First-principles data

When a neutral Ag vacancy in imiterite (Ag2HgS2) [P21/c] (Ag-rich) is calculated with r²SCAN+rVV10, the energy of formation is 1.15 eV.
When a neutral scandium vacancy in ScCuGe [No. 62] (Sc-rich regime) is calculated with r²SCAN, the energy of formation is 3.39 eV.
We ran r²SCAN on a neutral zinc vacancy in AgCuZnSnTe4 [No. 82] (Zn-rich regime) and found that its energy of formation is 1.48 eV.
We ran r²SCAN on a neutral niobium vacancy in Ta2Nb5Co6 [No. 166] (Nb-rich regime) and found that its energy of formation is 2.38 eV.
We ran r²SCAN+rVV10 on a neutral Te vacancy in RbInTe2 [I4/mcm] (Te-rich) and found that its energy of formation is 2.38 eV.
When a neutral copper vacancy in Cu2CdTiSeS3 [No. 8] (Cu-rich regime) is calculated with r²SCAN, the energy of formation is 0.94 eV.
We ran r²SCAN+rVV10 on a neutral Cl vacancy in Cs2ZrCl6 [Fm-3m] (Cl-rich) and found that its energy of formation is 4.26 eV.
When a neutral selenium vacancy in CdIn2Ga2P4Se [No. 160] (Se-rich regime) is calculated with r²SCAN+rVV10, the energy of formation is 2.32 eV.